{"compound": "rhombohedral MoSiC2", "space_group": "R3m, #160", "method": "PW91", "density of states within about 0.2 eV of the Fermi level [states/eV per atom]": 0.399, "mean Fermi velocity [10⁵ m/s]": 3.006}